Relaxed structures from a DFT study of the ligand transfer F* + BBr3 → Br* + BFBr2, which hands Br to a top Zr atom (originally bonded to 6 F) on β-ZrF4(100)

They can include metastable forms and reference structures, such as a clean host or a free molecule. Learned potentials proposed many of the starting structures, and made any amorphous part.

A slab (BBr3F128Zr32), relaxed in r2SCAN+rVV10 with the first 54 atoms held:
164
Lattice="12.5928 0 0 3.1541 12.1914 0 0 0 30" pbc="T T F"
F 8.293 0.229 6.013
F 3.203 1.425 6
F 3.574 6.325 6.014
F 11.076 7.521 6
F 10.513 4.226 6.604
F 6.764 6.041 6.618
F 5.794 10.322 6.604
F 14.638 12.137 6.618
F 1.495 4.386 6.896
F 9.369 10.482 6.896
F 5.878 0.895 7.079
F 13.751 6.991 7.079
F 4.005 3.724 7.285
F 11.879 9.819 7.285
Zr 4.113 1.719 7.613
Zr 2.83 5.574 7.57
Zr 11.987 7.815 7.613
Zr 10.704 11.67 7.57
F 10.845 2.102 8.087
F 6.126 8.197 8.088
F 8.74 5.354 8.188
F 4.021 11.45 8.188
F 11.486 5.972 8.32
F 6.767 12.068 8.32
F 4.787 5.819 8.4
F 12.66 11.915 8.4
Zr 11.532 0.152 8.48
Zr 10.416 4.125 8.471
Zr 6.812 6.248 8.48
Zr 5.697 10.221 8.471
F 7.436 0.999 9.049
F 2.662 2.151 9
F 2.717 7.094 9.049
F 10.536 8.247 9.001
F 0.376 1.393 9.327
F 5.309 2.244 9.284
F 8.855 3.015 9.265
F 12.305 3.808 9.312
F 6.688 4.335 9.289
F 8.249 7.488 9.327
F 13.182 8.34 9.285
F 4.135 9.111 9.265
F 7.586 9.904 9.312
F 14.561 10.431 9.289
F 2.225 4.56 9.396
F 10.1 10.656 9.396
F 10.72 0.757 10.428
Zr 7.088 2.545 10.386
Zr 1.327 2.974 10.4
F 10.132 5.055 10.414
F 6.001 6.853 10.428
Zr 2.369 8.641 10.386
Zr 9.201 9.069 10.4
F 5.413 11.15 10.414
F 6.207 0.959 11.446
F 14.065 7.047 11.427
F 9.71 7.288 11.448
F 1.834 1.194 11.458
F 8.641 1.643 11.486
F 3.097 3.357 11.486
F 8.033 4.052 11.453
F 13.401 4.638 11.546
F 3.914 7.729 11.497
F 10.969 9.441 11.484
F 3.31 10.142 11.476
F 8.663 10.744 11.534
F 12.285 2.455 11.571
F 5.625 3.478 11.558
F 7.569 8.55 11.565
F 13.496 9.569 11.551
Zr 9.381 5.388 12.338
F 12.21 0.086 12.368
Zr 10.609 1.462 12.364
F 10.295 3.485 12.392
F 7.49 6.189 12.354
Zr 5.883 7.559 12.368
F 5.579 9.578 12.357
Zr 4.663 11.483 12.352
F 12.959 11.783 12.737
F 5.09 5.686 12.775
F 11.389 5.689 12.775
F 6.661 11.781 12.79
F 10.564 11.276 13.115
F 4.6 1.787 13.162
Zr 4.294 3.812 13.173
F 2.691 5.194 13.163
Zr 13.404 5.998 13.155
F 12.467 7.889 13.166
Zr 12.177 9.917 13.169
Zr 8.681 12.082 13.152
F 2.184 7.418 13.906
F 1.474 0.641 13.987
F 6.908 1.239 13.986
F 9.289 1.772 13.966
F 2.617 2.844 13.992
F 13.055 4.052 14.029
F 8.602 4.327 14
F 9.372 6.739 13.96
F 4.605 7.907 14.008
F 10.51 8.944 14.002
F 8.356 10.156 14.028
F 11.792 1.834 14.102
F 6.229 3.63 14.063
F 7.098 7.962 14.061
F 14.1 9.782 14.053
F 3.982 10.397 14.055
F 4.877 0.201 15.096
Zr 0.958 2.33 15.135
Zr 7.825 2.71 15.111
F 4.17 4.529 15.12
F 12.81 6.293 15.107
Zr 8.859 8.409 15.106
Zr 3.079 8.826 15.134
F 12.011 10.678 15.112
F 9.6 3.204 16.038
F 3.412 6.945 16.113
F 8.273 0.928 16.239
F 2.665 1.511 16.166
F 6.093 2.227 16.232
F 1.878 3.905 16.242
F 8.087 6.83 16.234
F 10.508 7.549 16.158
F 13.926 8.343 16.23
F 9.722 9.972 16.258
F 0.324 0.704 16.364
F 12.177 3.078 16.449
F 4.778 8.999 16.391
F 7.386 9.197 16.388
F 2.722 10.431 16.36
F 7.403 4.262 16.49
Zr 4.507 1.153 17.026
Zr 3.323 5.116 17.05
F 11.447 5.355 17.081
Zr 12.365 7.209 17.059
Zr 11.193 11.203 17.07
F 6.707 11.469 17.06
F 5.373 5.68 17.154
F 13.235 11.526 17.318
F 4.121 3.198 17.383
F 11.896 9.246 17.374
F 9.343 12.156 17.399
F 14.071 6.061 17.477
Zr 10.6 3.59 17.892
Zr 7.289 5.754 17.879
Zr 6.084 9.712 17.911
Zr 15.174 11.913 17.942
F 10.973 1.523 17.951
F 4.518 11.033 18.103
F 9.249 5.39 18.192
F 6.752 7.673 18.321
F 8.923 2.955 18.598
F 4.241 1.053 18.88
F 3.482 5.215 18.913
F 12.081 7.151 18.913
F 11.218 11.266 18.946
F 4.61 8.703 19.207
F 7.303 10.076 19.288
F 11.687 3.822 19.411
F 12.646 0.506 19.53
F 6.8 5.057 19.545
Br 14.533 9.718 19.458
B 3.818 9.008 20.399
Br 3.33 7.385 21.326
Br 4.646 10.441 21.409

A slab (BBr3F128Zr32), relaxed in r2SCAN+rVV10 with the first 54 atoms held:
164
Lattice="12.5928 0 0 3.1541 12.1914 0 0 0 30" pbc="T T F"
F 8.293 0.229 6.013
F 3.203 1.425 6
F 3.574 6.325 6.014
F 11.076 7.521 6
F 10.513 4.226 6.604
F 6.764 6.041 6.618
F 5.794 10.322 6.604
F 14.638 12.137 6.617
F 1.495 4.386 6.896
F 9.369 10.482 6.896
F 5.878 0.895 7.079
F 13.751 6.991 7.079
F 4.005 3.724 7.285
F 11.879 9.819 7.285
Zr 4.113 1.719 7.613
Zr 2.83 5.574 7.57
Zr 11.987 7.815 7.613
Zr 10.704 11.67 7.57
F 10.845 2.102 8.087
F 6.126 8.197 8.088
F 8.74 5.354 8.188
F 4.021 11.45 8.188
F 11.486 5.972 8.32
F 6.767 12.068 8.32
F 4.787 5.819 8.4
F 12.66 11.915 8.4
Zr 11.532 0.152 8.48
Zr 10.416 4.125 8.471
Zr 6.812 6.248 8.48
Zr 5.697 10.221 8.471
F 7.436 0.999 9.049
F 2.662 2.151 9
F 2.717 7.094 9.049
F 10.536 8.247 9.001
F 0.376 1.393 9.327
F 5.309 2.244 9.284
F 8.855 3.015 9.265
F 12.305 3.808 9.312
F 6.688 4.335 9.289
F 8.249 7.488 9.327
F 13.182 8.34 9.285
F 4.135 9.111 9.265
F 7.586 9.904 9.312
F 14.561 10.431 9.289
F 2.225 4.56 9.396
F 10.1 10.656 9.396
F 10.72 0.757 10.428
Zr 7.088 2.545 10.386
Zr 1.327 2.974 10.4
F 10.132 5.055 10.414
F 6.001 6.853 10.428
Zr 2.369 8.641 10.386
Zr 9.201 9.069 10.4
F 5.413 11.15 10.414
F 6.204 0.958 11.446
F 14.085 7.047 11.439
F 9.705 7.287 11.449
F 1.831 1.194 11.451
F 8.64 1.644 11.49
F 3.094 3.343 11.496
F 8.029 4.055 11.46
F 13.396 4.64 11.545
F 3.921 7.74 11.487
F 10.964 9.434 11.493
F 3.31 10.153 11.459
F 8.665 10.742 11.534
F 12.281 2.461 11.567
F 5.624 3.472 11.562
F 7.562 8.556 11.563
F 13.498 9.574 11.554
Zr 9.381 5.39 12.342
Zr 4.661 11.487 12.346
F 12.211 0.098 12.366
Zr 10.609 1.464 12.368
F 10.29 3.486 12.393
F 7.494 6.193 12.365
Zr 5.886 7.561 12.366
F 5.573 9.586 12.387
F 12.963 11.782 12.747
F 5.094 5.683 12.752
F 11.388 5.681 12.773
F 6.665 11.783 12.781
F 2.692 5.185 13.137
F 12.475 7.883 13.139
F 10.559 11.267 13.118
F 4.607 1.788 13.18
Zr 4.299 3.818 13.177
Zr 13.402 5.992 13.156
Zr 12.175 9.912 13.171
Zr 8.68 12.078 13.155
F 1.496 0.657 13.974
F 6.914 1.248 13.968
F 9.298 1.781 13.978
F 2.65 2.852 14.038
F 13.076 4.058 14.049
F 8.613 4.333 14.021
F 9.383 6.749 13.963
F 2.18 7.366 13.969
F 4.574 7.885 13.971
F 8.368 10.13 14.023
F 3.896 10.429 14.016
F 11.806 1.855 14.095
F 6.226 3.65 14.073
F 7.085 7.96 14.076
F 10.546 8.93 14.056
F 14.085 9.75 14.075
F 4.885 0.161 15.102
Zr 0.974 2.319 15.146
Zr 7.815 2.715 15.113
F 4.173 4.611 15.114
F 12.739 6.306 15.095
Zr 8.85 8.403 15.131
Zr 3.101 8.826 15.129
F 12.019 10.717 15.096
F 9.607 3.183 16.081
F 4.88 9.256 16.105
F 8.246 0.958 16.23
F 2.648 1.486 16.202
F 6.057 2.196 16.193
F 8.071 6.758 16.202
F 3.503 7.032 16.195
F 10.471 7.556 16.239
F 13.937 8.322 16.229
F 0.297 0.696 16.309
F 1.89 3.903 16.262
F 9.748 9.997 16.252
F 12.176 3.057 16.48
F 7.396 4.21 16.536
F 7.447 9.138 16.467
F 15.27 10.361 16.484
Zr 4.501 1.109 17.043
Zr 12.371 7.223 17.041
Zr 11.221 11.227 17.047
Zr 3.347 5.135 17.058
F 11.475 5.355 17.115
F 5.402 5.708 17.221
F 6.727 11.455 17.154
F 13.277 11.679 17.152
F 4.122 3.205 17.351
F 14.087 6.067 17.431
F 11.952 9.286 17.358
F 9.371 12.155 17.439
Zr 10.645 3.574 17.899
Zr 7.322 5.739 17.909
Zr 5.994 9.577 17.94
Zr 15.17 11.844 17.933
F 11.218 1.518 18.208
F 9.279 5.296 18.198
F 4.469 11.063 18.168
F 7.034 7.654 18.458
F 9.043 2.826 18.645
F 4.57 8.471 18.58
F 4.285 1.121 18.912
F 3.446 5.194 18.93
F 12.152 7.196 18.907
F 11.358 11.343 18.917
F 11.705 3.896 19.449
F 14.602 10.866 19.432
F 6.857 4.947 19.546
F 6.823 10.141 19.539
Br 1.117 1.203 19.956
B 12.518 2 21.287
Br 10.762 1.355 21.468
Br 13.273 3.294 22.418

A slab (BBr3F128Zr32), relaxed in r2SCAN+rVV10 with the first 54 atoms held:
164
Lattice="12.5928 0 0 3.1541 12.1914 0 0 0 30" pbc="T T F"
F 8.293 0.229 6.013
F 3.203 1.425 6
F 3.574 6.325 6.014
F 11.076 7.521 6
F 10.513 4.226 6.604
F 6.764 6.041 6.618
F 5.794 10.322 6.604
F 14.638 12.137 6.618
F 1.495 4.386 6.896
F 9.369 10.482 6.896
F 5.878 0.895 7.079
F 13.751 6.991 7.079
F 4.005 3.724 7.285
F 11.879 9.819 7.285
Zr 4.113 1.719 7.613
Zr 2.83 5.574 7.57
Zr 11.987 7.815 7.613
Zr 10.704 11.67 7.57
F 10.845 2.102 8.087
F 6.126 8.197 8.088
F 8.74 5.354 8.188
F 4.021 11.45 8.188
F 11.486 5.972 8.32
F 6.767 12.068 8.32
F 4.787 5.819 8.4
F 12.66 11.915 8.4
Zr 11.532 0.152 8.48
Zr 10.416 4.125 8.471
Zr 6.812 6.248 8.48
Zr 5.697 10.221 8.471
F 7.436 0.999 9.049
F 2.662 2.151 9
F 2.717 7.094 9.049
F 10.536 8.247 9.001
F 0.376 1.393 9.327
F 5.309 2.244 9.284
F 8.855 3.015 9.265
F 12.305 3.808 9.312
F 6.688 4.335 9.289
F 8.249 7.488 9.327
F 13.182 8.34 9.285
F 4.135 9.111 9.265
F 7.586 9.904 9.312
F 14.561 10.431 9.289
F 2.225 4.56 9.396
F 10.1 10.656 9.396
F 10.72 0.757 10.428
Zr 7.088 2.545 10.386
Zr 1.327 2.974 10.4
F 10.132 5.055 10.414
F 6.001 6.853 10.428
Zr 2.369 8.641 10.386
Zr 9.201 9.069 10.4
F 5.413 11.15 10.414
F 6.208 0.954 11.439
F 1.832 1.192 11.447
F 14.079 7.049 11.437
F 9.704 7.287 11.447
F 8.641 1.644 11.492
F 3.09 3.342 11.498
F 8.03 4.055 11.46
F 13.391 4.644 11.538
F 3.92 7.74 11.491
F 10.964 9.434 11.499
F 3.31 10.151 11.459
F 8.67 10.74 11.537
F 12.281 2.461 11.565
F 5.624 3.477 11.557
F 7.561 8.556 11.564
F 13.498 9.57 11.559
Zr 9.381 5.39 12.344
Zr 4.662 11.486 12.343
F 12.212 0.098 12.363
Zr 10.607 1.465 12.367
F 10.29 3.487 12.39
F 7.492 6.192 12.364
Zr 5.887 7.56 12.367
F 5.571 9.583 12.389
F 5.089 5.686 12.749
F 12.963 11.783 12.748
F 11.388 5.684 12.773
F 6.668 11.78 12.773
F 2.688 5.175 13.134
F 10.562 11.272 13.126
F 4.607 1.788 13.155
Zr 4.303 3.817 13.177
Zr 13.402 5.989 13.153
F 12.478 7.884 13.159
Zr 12.175 9.915 13.179
Zr 8.683 12.084 13.154
F 2.192 7.364 13.949
F 1.506 0.659 13.963
F 6.912 1.26 13.961
F 9.302 1.789 13.985
F 13.081 4.038 14.029
F 8.615 4.336 14.023
F 9.382 6.756 13.962
F 4.585 7.887 13.984
F 8.363 10.137 14.031
F 3.895 10.431 14.02
F 11.803 1.856 14.083
F 2.668 2.842 14.054
F 6.222 3.653 14.072
F 7.087 7.952 14.081
F 10.542 8.943 14.06
F 14.09 9.754 14.075
F 4.871 0.184 15.092
Zr 0.974 2.312 15.133
Zr 7.819 2.72 15.125
F 4.166 4.621 15.107
F 12.751 6.272 15.093
Zr 8.846 8.406 15.135
Zr 3.098 8.818 15.12
F 12.034 10.729 15.109
F 9.584 3.194 16.123
F 4.854 9.287 16.129
F 0.235 0.666 16.235
F 8.22 0.949 16.218
F 2.608 1.477 16.225
F 6.048 2.198 16.195
F 8.114 6.758 16.236
F 3.497 7.042 16.202
F 10.483 7.572 16.226
F 13.926 8.291 16.195
F 1.875 3.903 16.253
F 9.738 10.001 16.258
F 12.159 3.04 16.473
F 7.361 4.218 16.524
F 7.432 9.127 16.466
F 15.224 10.327 16.508
Zr 4.486 1.116 17.04
Zr 3.34 5.137 17.049
Zr 12.364 7.212 17.04
F 11.426 5.361 17.115
Zr 11.203 11.229 17.055
F 6.724 11.45 17.1
F 5.396 5.72 17.177
F 13.256 11.801 17.228
F 4.109 3.207 17.34
F 11.981 9.298 17.323
F 14.076 6.055 17.435
F 9.352 12.161 17.445
Zr 10.719 3.529 17.948
Zr 7.298 5.735 17.908
Zr 5.997 9.627 17.948
Zr 15.177 11.827 17.907
F 4.505 11.233 18.22
F 9.207 5.115 18.254
F 11.664 1.549 18.44
F 6.95 7.652 18.44
F 9.23 2.519 18.611
F 4.513 8.638 18.634
F 4.215 1.107 18.898
F 3.473 5.219 18.915
F 12.144 7.214 18.901
F 11.306 11.255 18.924
F 11.663 4.052 19.487
F 6.727 4.942 19.506
F 6.921 10.167 19.496
F 14.703 10.968 19.507
Br 6.716 1.712 20.792
B 8.486 2.095 21.362
Br 9.76 0.694 21.515
Br 8.985 3.869 21.834

A slab (BrF127Zr32), relaxed in r2SCAN+rVV10 with the first 54 atoms held:
160
Lattice="12.5928 0 0 3.1541 12.1914 0 0 0 30" pbc="T T F"
F 8.293 0.229 6.014
F 3.203 1.425 6
F 3.574 6.325 6.014
F 11.076 7.521 6
F 10.513 4.226 6.604
F 6.764 6.041 6.618
F 5.794 10.322 6.604
F 14.638 12.137 6.618
F 1.495 4.386 6.896
F 9.369 10.482 6.896
F 5.878 0.895 7.079
F 13.751 6.991 7.079
F 4.005 3.724 7.285
F 11.879 9.819 7.285
Zr 4.113 1.719 7.613
Zr 2.83 5.574 7.57
Zr 11.987 7.815 7.613
Zr 10.704 11.67 7.57
F 10.845 2.102 8.087
F 6.126 8.197 8.088
F 8.74 5.354 8.188
F 4.021 11.45 8.188
F 11.486 5.972 8.32
F 6.767 12.068 8.32
F 4.787 5.819 8.4
F 12.66 11.915 8.4
Zr 11.532 0.152 8.48
Zr 10.416 4.125 8.471
Zr 6.812 6.248 8.48
Zr 5.697 10.221 8.471
F 7.436 0.999 9.049
F 2.662 2.151 9
F 2.717 7.094 9.049
F 10.536 8.247 9.001
F 0.376 1.393 9.327
F 5.309 2.244 9.284
F 8.855 3.015 9.265
F 12.305 3.808 9.312
F 6.688 4.335 9.289
F 8.249 7.488 9.327
F 13.182 8.34 9.285
F 4.135 9.111 9.265
F 7.586 9.904 9.312
F 14.561 10.431 9.289
F 2.225 4.56 9.396
F 10.1 10.656 9.396
F 10.72 0.757 10.428
Zr 7.088 2.545 10.386
Zr 1.327 2.974 10.4
F 10.132 5.055 10.414
F 6.001 6.853 10.428
Zr 2.369 8.641 10.386
Zr 9.201 9.069 10.4
F 5.413 11.15 10.414
F 6.208 0.952 11.436
F 1.83 1.192 11.448
F 14.082 7.05 11.44
F 9.705 7.288 11.447
F 8.64 1.645 11.491
F 3.088 3.34 11.501
F 8.03 4.055 11.461
F 13.39 4.644 11.539
F 3.921 7.741 11.491
F 10.964 9.436 11.498
F 3.31 10.152 11.46
F 8.671 10.739 11.538
F 12.28 2.461 11.565
F 5.623 3.476 11.557
F 7.562 8.555 11.565
F 13.496 9.572 11.555
Zr 9.382 5.391 12.343
Zr 4.662 11.486 12.344
F 12.212 0.098 12.366
Zr 10.607 1.465 12.367
F 10.29 3.488 12.389
F 7.493 6.193 12.365
Zr 5.888 7.56 12.367
F 5.572 9.583 12.388
F 5.087 5.687 12.747
F 12.963 11.783 12.747
F 11.388 5.683 12.775
F 6.668 11.779 12.772
F 2.687 5.172 13.134
F 10.562 11.271 13.131
F 4.606 1.789 13.151
Zr 4.301 3.818 13.178
Zr 13.401 5.987 13.157
F 12.48 7.884 13.157
Zr 12.177 9.914 13.175
Zr 8.683 12.085 13.152
F 1.507 0.66 13.967
F 6.911 1.267 13.952
F 9.303 1.793 13.983
F 13.086 4.036 14.034
F 8.617 4.338 14.022
F 9.382 6.756 13.963
F 2.192 7.356 13.959
F 4.584 7.886 13.983
F 8.364 10.137 14.031
F 3.899 10.432 14.02
F 11.805 1.858 14.084
F 2.675 2.841 14.071
F 6.22 3.658 14.07
F 7.087 7.953 14.083
F 10.544 8.94 14.058
F 14.096 9.749 14.067
F 4.868 0.186 15.088
Zr 0.972 2.307 15.14
Zr 7.818 2.725 15.119
F 4.168 4.632 15.108
F 12.744 6.275 15.096
Zr 8.849 8.407 15.134
Zr 3.099 8.819 15.121
F 12.042 10.722 15.104
F 9.577 3.195 16.128
F 4.859 9.288 16.126
F 0.221 0.658 16.24
F 8.218 0.953 16.203
F 2.597 1.471 16.243
F 6.047 2.202 16.188
F 8.115 6.759 16.236
F 3.502 7.046 16.21
F 10.484 7.573 16.233
F 13.924 8.297 16.194
F 1.87 3.904 16.259
F 9.746 10.001 16.253
F 12.155 3.036 16.476
F 7.354 4.225 16.517
F 7.438 9.13 16.469
F 15.226 10.328 16.503
Zr 4.49 1.119 17.039
Zr 3.336 5.138 17.05
Zr 12.366 7.218 17.045
Zr 11.212 11.236 17.045
F 11.444 5.363 17.137
F 6.735 11.453 17.116
F 5.392 5.715 17.205
F 13.267 11.826 17.183
F 4.106 3.208 17.331
F 11.981 9.309 17.334
F 14.079 6.063 17.434
F 9.36 12.16 17.423
Zr 7.303 5.735 17.907
Zr 5.997 9.625 17.946
Zr 15.169 11.818 17.913
Zr 10.714 3.523 17.953
F 9.215 5.118 18.236
F 4.502 11.233 18.197
F 11.676 1.539 18.445
F 6.958 7.651 18.443
F 9.237 2.518 18.629
F 4.521 8.624 18.629
F 4.284 1.123 18.902
F 3.457 5.206 18.918
F 12.165 7.232 18.91
F 11.316 11.311 18.913
F 11.626 4.046 19.514
F 6.792 4.924 19.519
F 6.9 10.164 19.507
Br 14.482 10.662 19.99

A slab (BBr3F128Zr32), relaxed in r2SCAN+rVV10 with the first 54 atoms held:
164
Lattice="12.5928 0 0 3.1541 12.1914 0 0 0 30" pbc="T T F"
F 8.293 0.229 6.013
F 3.203 1.425 6
F 3.574 6.325 6.014
F 11.076 7.521 6
F 10.513 4.226 6.604
F 6.764 6.041 6.618
F 5.794 10.322 6.604
F 14.638 12.137 6.618
F 1.495 4.386 6.896
F 9.369 10.482 6.896
F 5.878 0.895 7.079
F 13.751 6.991 7.079
F 4.005 3.724 7.285
F 11.879 9.819 7.285
Zr 4.113 1.719 7.613
Zr 2.83 5.574 7.57
Zr 11.987 7.815 7.613
Zr 10.704 11.67 7.57
F 10.845 2.102 8.087
F 6.126 8.197 8.088
F 8.74 5.354 8.188
F 4.021 11.45 8.188
F 11.486 5.972 8.32
F 6.767 12.068 8.32
F 4.787 5.819 8.4
F 12.66 11.915 8.4
Zr 11.532 0.152 8.48
Zr 10.416 4.125 8.471
Zr 6.812 6.248 8.48
Zr 5.697 10.221 8.471
F 7.436 0.999 9.049
F 2.662 2.151 9
F 2.717 7.094 9.049
F 10.536 8.247 9.001
F 0.376 1.393 9.327
F 5.309 2.244 9.284
F 8.855 3.015 9.265
F 12.305 3.808 9.312
F 6.688 4.335 9.289
F 8.249 7.488 9.327
F 13.182 8.34 9.285
F 4.135 9.111 9.265
F 7.586 9.904 9.312
F 14.561 10.431 9.289
F 2.225 4.56 9.396
F 10.1 10.656 9.396
F 10.72 0.757 10.428
Zr 7.088 2.545 10.386
Zr 1.327 2.974 10.4
F 10.132 5.055 10.414
F 6.001 6.853 10.428
Zr 2.369 8.641 10.386
Zr 9.201 9.069 10.4
F 5.413 11.15 10.414
F 6.206 0.957 11.444
F 14.085 7.047 11.439
F 9.705 7.287 11.448
F 1.831 1.194 11.453
F 8.641 1.644 11.489
F 3.092 3.345 11.498
F 8.03 4.054 11.46
F 13.396 4.64 11.546
F 3.921 7.74 11.488
F 10.966 9.433 11.489
F 3.31 10.153 11.46
F 8.664 10.742 11.532
F 12.282 2.461 11.569
F 5.623 3.474 11.559
F 7.562 8.556 11.562
F 13.499 9.574 11.551
Zr 9.382 5.389 12.342
Zr 4.661 11.487 12.347
F 12.211 0.099 12.367
Zr 10.609 1.464 12.368
F 10.291 3.486 12.392
F 7.493 6.193 12.364
Zr 5.886 7.561 12.367
F 5.573 9.585 12.386
F 12.963 11.782 12.742
F 5.091 5.684 12.754
F 11.389 5.681 12.772
F 6.665 11.784 12.779
F 2.691 5.181 13.146
F 12.478 7.883 13.141
F 10.56 11.268 13.111
F 4.607 1.789 13.17
Zr 4.299 3.817 13.179
Zr 13.402 5.991 13.159
Zr 12.176 9.913 13.166
Zr 8.681 12.079 13.153
F 1.493 0.656 13.98
F 6.911 1.245 13.973
F 9.295 1.783 13.975
F 2.652 2.848 14.045
F 13.072 4.051 14.049
F 8.613 4.335 14.02
F 9.385 6.748 13.961
F 2.184 7.368 13.964
F 4.577 7.889 13.975
F 10.545 8.93 14.047
F 8.37 10.134 14.022
F 3.9 10.43 14.019
F 11.802 1.851 14.101
F 6.228 3.65 14.067
F 7.087 7.961 14.072
F 14.088 9.751 14.072
F 4.866 0.171 15.093
Zr 7.817 2.718 15.115
F 4.179 4.605 15.119
F 12.745 6.301 15.097
Zr 8.854 8.402 15.126
Zr 3.098 8.827 15.128
F 12.022 10.721 15.087
Zr 0.97 2.318 15.151
F 9.607 3.188 16.082
F 4.873 9.254 16.119
F 8.244 0.965 16.229
F 2.632 1.492 16.212
F 6.048 2.205 16.187
F 8.076 6.761 16.2
F 3.504 7.032 16.195
F 10.476 7.554 16.233
F 13.938 8.317 16.224
F 9.753 9.989 16.243
F 0.282 0.685 16.322
F 1.885 3.912 16.258
F 12.177 3.045 16.497
F 7.393 4.214 16.535
F 7.444 9.145 16.452
F 15.259 10.363 16.486
Zr 4.497 1.112 17.034
Zr 12.372 7.221 17.047
Zr 11.221 11.229 17.036
Zr 3.346 5.137 17.058
F 11.474 5.355 17.118
F 6.709 11.467 17.139
F 13.278 11.709 17.146
F 5.403 5.713 17.223
F 11.958 9.29 17.344
F 4.111 3.201 17.36
F 14.089 6.07 17.437
F 9.365 12.149 17.396
Zr 10.646 3.569 17.917
Zr 7.324 5.744 17.909
Zr 6.006 9.579 17.933
Zr 15.17 11.834 17.943
F 9.275 5.286 18.209
F 4.467 11.048 18.172
F 11.249 1.509 18.261
F 7.059 7.664 18.452
F 9.039 2.806 18.634
F 4.608 8.467 18.614
F 4.352 1.107 18.912
F 3.448 5.198 18.93
F 12.154 7.206 18.912
F 11.309 11.328 18.907
F 11.695 3.914 19.454
F 6.842 4.957 19.543
F 6.893 10.191 19.491
Br 1.159 1.424 19.845
Br 14.394 10.563 19.928
B 2.12 0.218 21.044
F 4.865 11.179 21.099
Br 3.487 0.886 22.139

A slab (BBr3F128Zr32), relaxed in r2SCAN+rVV10 with the first 54 atoms held:
164
Lattice="12.5928 0 0 3.1541 12.1914 0 0 0 30" pbc="T T F"
F 8.293 0.229 6.013
F 3.203 1.425 6
F 3.574 6.325 6.014
F 11.076 7.521 6
F 10.513 4.226 6.604
F 6.764 6.041 6.618
F 5.794 10.322 6.604
F 14.638 12.137 6.618
F 1.495 4.386 6.896
F 9.369 10.482 6.896
F 5.878 0.895 7.079
F 13.751 6.991 7.079
F 4.005 3.724 7.285
F 11.879 9.819 7.285
Zr 4.113 1.719 7.613
Zr 2.83 5.574 7.57
Zr 11.987 7.815 7.613
Zr 10.704 11.67 7.57
F 10.845 2.102 8.087
F 6.126 8.197 8.088
F 8.74 5.354 8.188
F 4.021 11.45 8.188
F 11.486 5.972 8.32
F 6.767 12.068 8.32
F 4.787 5.819 8.4
F 12.66 11.915 8.4
Zr 11.532 0.152 8.48
Zr 10.416 4.125 8.471
Zr 6.812 6.248 8.48
Zr 5.697 10.221 8.471
F 7.436 0.999 9.049
F 2.662 2.151 9
F 2.717 7.094 9.049
F 10.536 8.247 9.001
F 0.376 1.393 9.327
F 5.309 2.244 9.284
F 8.855 3.015 9.265
F 12.305 3.808 9.312
F 6.688 4.335 9.289
F 8.249 7.488 9.327
F 13.182 8.34 9.285
F 4.135 9.111 9.265
F 7.586 9.904 9.312
F 14.561 10.431 9.289
F 2.225 4.56 9.396
F 10.1 10.656 9.396
F 10.72 0.757 10.428
Zr 7.088 2.545 10.386
Zr 1.327 2.974 10.4
F 10.132 5.055 10.414
F 6.001 6.853 10.428
Zr 2.369 8.641 10.386
Zr 9.201 9.069 10.4
F 5.413 11.15 10.414
F 6.216 0.952 11.447
F 1.836 1.192 11.448
F 14.074 7.052 11.443
F 8.642 1.647 11.49
F 3.089 3.339 11.493
F 5.619 3.479 11.543
F 8.028 4.058 11.459
F 13.386 4.646 11.537
F 9.707 7.291 11.453
F 3.92 7.741 11.488
F 10.968 9.438 11.494
F 3.309 10.154 11.457
F 12.287 2.457 11.566
F 7.563 8.556 11.567
F 13.494 9.568 11.558
F 8.675 10.734 11.551
Zr 9.383 5.391 12.344
Zr 4.664 11.49 12.34
F 12.213 0.1 12.366
Zr 10.609 1.465 12.369
F 10.297 3.488 12.376
F 7.494 6.195 12.369
Zr 5.891 7.56 12.368
F 5.571 9.583 12.387
F 5.088 5.686 12.738
F 11.387 5.685 12.784
F 6.667 11.776 12.78
F 12.961 11.781 12.751
F 4.606 1.784 13.137
F 2.686 5.171 13.124
F 10.563 11.274 13.138
Zr 4.304 3.814 13.162
Zr 13.402 5.984 13.157
F 12.476 7.884 13.178
Zr 12.169 9.911 13.172
Zr 8.68 12.082 13.167
F 1.508 0.661 13.969
F 6.9 1.256 13.981
F 9.3 1.794 13.977
F 13.093 4.032 14.027
F 8.63 4.329 14.006
F 9.372 6.747 13.982
F 2.191 7.358 13.954
F 4.58 7.887 13.971
F 10.519 8.942 14.044
F 3.893 10.442 14.01
F 11.806 1.866 14.085
F 2.683 2.832 14.064
F 6.222 3.643 14.052
F 7.09 7.951 14.098
F 14.1 9.759 14.058
F 8.357 10.152 14.065
F 4.851 0.212 15.108
Zr 0.982 2.312 15.142
Zr 7.823 2.734 15.121
F 4.17 4.63 15.08
F 12.756 6.256 15.106
Zr 3.097 8.83 15.102
F 12.044 10.699 15.112
Zr 8.848 8.4 15.16
F 9.591 3.183 16.133
F 4.889 9.317 16.063
F 0.204 0.669 16.229
F 8.232 0.949 16.192
F 6.077 2.232 16.23
F 1.896 3.894 16.243
F 3.503 7.079 16.194
F 10.525 7.58 16.217
F 13.909 8.317 16.171
F 2.602 1.452 16.26
F 8.149 6.775 16.316
F 9.759 9.998 16.266
F 7.403 4.308 16.413
F 12.169 3.066 16.481
F 7.445 9.143 16.495
F 15.253 10.318 16.52
Zr 3.374 5.152 17.016
Zr 12.397 7.218 17.044
Zr 11.223 11.247 17.039
Zr 4.507 1.139 17.058
F 5.413 5.734 17.063
F 11.441 5.39 17.209
F 6.783 11.449 17.208
F 13.285 11.82 17.159
F 4.101 3.216 17.33
F 14.115 6.047 17.383
F 11.974 9.311 17.379
F 9.376 12.167 17.424
Zr 7.27 5.696 17.937
Zr 5.928 9.629 17.914
Zr 15.173 11.831 17.908
Zr 10.712 3.509 17.959
F 4.519 11.308 18.18
F 9.179 5.053 18.259
F 6.676 7.612 18.335
F 11.711 1.556 18.441
F 4.343 8.748 18.529
F 9.265 2.453 18.619
F 4.324 1.154 18.925
F 3.545 5.287 18.882
F 12.399 7.249 18.923
F 11.366 11.379 18.906
F 6.538 4.346 19.036
Br 9.684 8.627 19.544
F 11.567 4.036 19.555
F 6.741 9.995 19.596
Br 14.505 10.743 20.031
Br 7.689 6.376 20.944
B 8.5 8.134 20.937
F 8.287 8.904 21.956
